Task: estimate the PBEsol result for a Cd_Li center in ordered LiBa0.5Sr0.5F3 [No. 123] (with 12.5% cadmium).
Answer: theoretical widest gap near the Fermi level 4.593 eV and theoretical gap between filled and empty levels 0.358 eV

Task: estimate the PBEsol result for a 2D form of Hf1 S2 Se1 Sn2 Te3.
Answer: density of states within about 0.4 eV of the Fermi level 0.259 states/eV per atom and energy of mixing from HfSn2S5Se and HfSn2Te5Se as such sheets -19.14 meV/atom